compound, space group, case, functional, surface energy γ [J/m²], experimental value
rhombohedral Bi(101̄1) surface, -, 18.6 Å film, GGA-PBEsol, 0.37, "Bi (phase not stated): mean surface energy 0.55 J/m² (523 K, approximate value)"
monoclinic TaWMo₃(010) surface, "Cm, monoclinic", 4.5 Å film, GGA-PBEsol, 3.14, -